Q: What does r2SCAN on HSE06 geometries give for the nitrogen vacancy complexed with substitutional manganese on the gallium site in GaN (charge +2, spin 3/2, about Cs symmetry, nucleus: Mn with 3 N at 1.90 to 1.91 Å, part of the defect and with the most spin) (remark: not checked against measurements; may be spin-contaminated)?
A: The ⁵⁵Mn quadrupole coupling constant C_Q is -84.2 MHz.